Computed values

1. ordered Sc0.5Al0.5N (P3m1, No. 156), N-site O (O(N)) (next to 1 Al and 3 Sc), 1 in 18: GGA-PBEsol (remark: doubtful) net spin magnetization integrated over the cell 0.481 Bohr magnetons, largest local spin magnetic moment μ_spin 0.028 Bohr magnetons
2. BiSbSeTe2, As substituting for Te (next to 2 Bi and 1 Sb) in a sheet, 1 in 8: GGA-PBE (remark: doubtful) net spin magnetization integrated over the cell 0.280 Bohr magnetons, largest local spin magnetic moment μ_spin 0.027 Bohr magnetons
3. GaIn2Al2P5 (Pm, No. 6), neutral Al antisite on the P site (Al(P)) (site 6 of 10), 40-atom cell: r²SCAN (remark: doubtful: the moment doesn't fit the electron count, so bands are partly filled on this k-mesh) net spin magnetization integrated over the cell 0.532 Bohr magnetons, largest local spin magnetic moment μ_spin 0.058 Bohr magnetons
4. TiZr2HfO8 (C222, No. 21), O-site N (N(O)) (next to 1 Hf and 2 Zr), 12.5% N: GGA-PBE net spin magnetization integrated over the cell 1 Bohr magnetons, largest local spin magnetic moment μ_spin 0.258 Bohr magnetons
5. WSSe, neutral W antisite on the S site (W(S)) in a sheet, 36-atom cell: GGA-PBEsol net spin magnetization integrated over the cell 2 Bohr magnetons, largest local spin magnetic moment μ_spin 1.157 Bohr magnetons
6. 6H-ZnS (P63mc), Ga substituting for Zn (site 1 of 3), 5.56% Ga: GGA-PBE (remark: doubtful: the moment doesn't fit the electron count, so bands are partly filled on this k-mesh) net spin magnetization integrated over the cell 0.875 Bohr magnetons, largest local spin magnetic moment μ_spin 0.205 Bohr magnetons
7. ordered Ge1.5Si1.5N4 (P31c, No. 159), neutral H interstitial (H(i)), 28-atom cell: r²SCAN (remark: doubtful) net spin magnetization integrated over the cell 0.278 Bohr magnetons, largest local spin magnetic moment μ_spin 0.019 Bohr magnetons
8. Bi2Te3 (bismuth(III) telluride), Bi-site Zn (Zn(Bi)) in a sheet, 12.5% Zn: GGA-PBEsol (remark: doubtful) net spin magnetization integrated over the cell 0.071 Bohr magnetons, largest local spin magnetic moment μ_spin 0.004 Bohr magnetons
9. MnNaAs (P4/nmm, No. 129), neutral Na vacancy defect (v(Na)), 24-atom cell: DFT-LDA (remark: doubtful) net spin magnetization integrated over the cell 0.000 Bohr magnetons, largest local spin magnetic moment μ_spin 3.695 Bohr magnetons
10. ZrO2 (zirconium oxide) (P-3m1, No. 164), O-site N (N(O)), 5.56% N: r2SCAN+D3(BJ) net spin magnetization integrated over the cell 0.999 Bohr magnetons, largest local spin magnetic moment μ_spin 0.548 Bohr magnetons
11. 2H-copper(I) gallium oxide (P6_3/mmc, No. 194), Ga-site Zn (Zn(Ga)), 12.5% Zn: GGA-PBE net spin magnetization integrated over the cell 1.007 Bohr magnetons, largest local spin magnetic moment μ_spin 0.106 Bohr magnetons
12. LiSrTiH6 (F-43m), neutral Li vacancy, 36-atom cell: GGA-PBEsol net spin magnetization integrated over the cell 3 Bohr magnetons, largest local spin magnetic moment μ_spin 0.575 Bohr magnetons
13. ZnSiO3 (zinc metasilicate) (R32, No. 155), Si-site Ga (Ga(Si)), 1 in 8: GGA-PBEsol (remark: doubtful) net spin magnetization integrated over the cell 0.226 Bohr magnetons, largest local spin magnetic moment μ_spin 0.019 Bohr magnetons
14. ordered ZnSe0.25S0.75 (P-43m, No. 215), Zn-site Fe (Fe(Zn)), 1 in 16: GGA-PBEsol (remark: doubtful) net spin magnetization integrated over the cell 4.001 Bohr magnetons
15. WMoO6 (P21), Ta substituting for W, 1 in 4: GGA-PBEsol (remark: doubtful) net spin magnetization integrated over the cell 0.398 Bohr magnetons, largest local spin magnetic moment μ_spin 0.044 Bohr magnetons
16. α-Ga2O3 (R-3c), Cd substituting for Ga, 25% Cd: r²SCAN net spin magnetization integrated over the cell 1 Bohr magnetons, largest local spin magnetic moment μ_spin 0.133 Bohr magnetons
17. ordered Cd0.5Zn0.5O (R3m, No. 160), neutral Cd vacancy defect (v(Cd)), 28-atom cell: PBE+D3 net spin magnetization integrated over the cell 1.929 Bohr magnetons, largest local spin magnetic moment μ_spin 0.255 Bohr magnetons
18. 3C-carborundum, Si-site Ga (Ga(Si)), 1 in 27: r²SCAN (remark: doubtful: the moment doesn't fit the electron count, so bands are partly filled on this k-mesh) net spin magnetization integrated over the cell 0.778 Bohr magnetons, largest local spin magnetic moment μ_spin 0.055 Bohr magnetons
19. ordered In0.5Ga0.5As (P3m1, No. 156), neutral As antisite on the In site (As(In)), 36-atom cell: r²SCAN (remark: doubtful) net spin magnetization integrated over the cell 0.250 Bohr magnetons, largest local spin magnetic moment μ_spin 0.048 Bohr magnetons
20. GeSi2O6 (C2), B substituting for Si, 12.5% B: PBE+D3(BJ) net spin magnetization integrated over the cell 1 Bohr magnetons, largest local spin magnetic moment μ_spin 0.151 Bohr magnetons
21. K2PdCl6 (potassium hexachloropalladate) (Fm-3m, No. 225), Cl-site Se (Se(Cl)), 1 in 24: AM05 (remark: doubtful) net spin magnetization integrated over the cell 1 Bohr magnetons, largest local spin magnetic moment μ_spin 0.868 Bohr magnetons
22. Rb2PbCl6 (Fm-3m), neutral H interstitial, 36-atom cell: HSEsol net spin magnetization integrated over the cell 1 Bohr magnetons, largest local spin magnetic moment μ_spin 0.233 Bohr magnetons
23. PbCl2 (lead dichloride), Cl-site Te (Te(Cl)) in a sheet, 4.17% Te: GGA-PBEsol net spin magnetization integrated over the cell 1 Bohr magnetons, largest local spin magnetic moment μ_spin 0.272 Bohr magnetons
24. Sb4AsTe4Br, neutral Te vacancy defect (v(Te)) (site 2 of 4) in a sheet, 20-atom cell: GGA-PBEsol (remark: doubtful) net spin magnetization integrated over the cell 0.217 Bohr magnetons, largest local spin magnetic moment μ_spin 0.049 Bohr magnetons
25. Ga7FeSe8 (Cm), far pair: optB88-vdW (remark: doubtful: the moment doesn't fit the electron count, so bands are partly filled on this k-mesh) net spin magnetization integrated over the cell 7.556 Bohr magnetons, largest local spin magnetic moment μ_spin 3.143 Bohr magnetons
26. In5P2As2Sb (Cm, No. 8), neutral In vacancy defect (v(In)) (site 5 of 5), 30-atom cell: PBE+D3(BJ) (remark: doubtful) net spin magnetization integrated over the cell 0.492 Bohr magnetons, largest local spin magnetic moment μ_spin 0.062 Bohr magnetons
27. WMoSe3Te (P3m1), Ta substituting for W, 1 in 4: r2SCAN+D3(BJ) (remark: doubtful: the moment doesn't fit the electron count, so bands are partly filled on this k-mesh) net spin magnetization integrated over the cell 0.625 Bohr magnetons, largest local spin magnetic moment μ_spin 0.101 Bohr magnetons
28. Na2MoO4 (disodium molybdate) (Fd-3m, No. 227), Mo-site Nb (Nb(Mo)), 1 in 8: GGA-PBEsol net spin magnetization integrated over the cell 1 Bohr magnetons, largest local spin magnetic moment μ_spin 0.176 Bohr magnetons
29. ordered In0.5Ga0.5N (P3m1, No. 156), Ga-site Cd (Cd(Ga)) (site 3 of 3), 1 in 9: PBE0 (remark: doubtful) net spin magnetization integrated over the cell 0.000 Bohr magnetons, largest local spin magnetic moment μ_spin 0.000 Bohr magnetons
30. GaIn3Se3S (P3m1, No. 156), Se-site Sb (Sb(Se)) (site 2 of 3), under -1.5% of biaxial strain in the (0001) plane (on the ordered crystal's own axes), 16.7% Sb: r2SCAN+D3(BJ) (remark: doubtful) net spin magnetization integrated over the cell 0.290 Bohr magnetons, largest local spin magnetic moment μ_spin 0.100 Bohr magnetons
31. ZnCr2O4 (zinc chromite) (Fd-3m, No. 227), neutral Zn vacancy defect (v(Zn)), 28-atom cell: r²SCAN (remark: not the ground state) net spin magnetization integrated over the cell 22 Bohr magnetons, largest local spin magnetic moment μ_spin 2.754 Bohr magnetons
32. calcite-type gallium orthoborate (R-3c, No. 167), neutral Ga vacancy defect (v(Ga)), 40-atom cell: GGA-PBEsol net spin magnetization integrated over the cell 3.001 Bohr magnetons, largest local spin magnetic moment μ_spin 0.257 Bohr magnetons